compound; system; functional; quadrupole coupling eQVzz/h of ²⁵Mg [MHz]; field-gradient asymmetry η; net spin on the atom (in its Voronoi cell) [electrons]; net s spin on the atom (in its PAW sphere) [electrons]; net p spin on the atom (in its PAW sphere) [electrons]; net d spin on the atom (in its PAW sphere) [electrons]
MgO; defect pair of an oxygen vacancy and a boron substitutional on magnesium, charge +2, spin 1/2, about Cs symmetry, nucleus: Mg with 5 O at 2.03 to 2.21 Å, 3.05 Å from the atom with the most spin, mean of 2 alike; HSE; -6.58; 0.33; 0.146; 0.007; 0.009; 0.004